Calculated properties

Hf(NEtMe)4 adsorbed on amorphous SiO2 with 4.1 OH per nm², coverage 0.69 per nm², reacted: HfC12H33N4 (with H from the surface, on O) by ωB97M-V//r2SCAN+rVV10 (remark: the same calculation in r2SCAN+rVV10 missed its lab check; one small patch, and a learned potential made the glass; the surface is metastable, as it has a lower form; other products may be lower) -> reactive adsorption energy from the gas (negative if exothermic) -2.86 eV
BH3 adsorbed on Si(100)-(2×1), with one Cl on each dimer atom, coverage 0.85 per nm², reacted: its B on 2 Si, inserted into a surface bond, and in the surface 1 Si-Si bond opened by r2SCAN+rVV10 (remark: not checked against measurements; counts from the monomer, though the vapour can be largely dimers; other products may be lower) -> reactive adsorption energy from the gas (negative if exothermic) -0.53 eV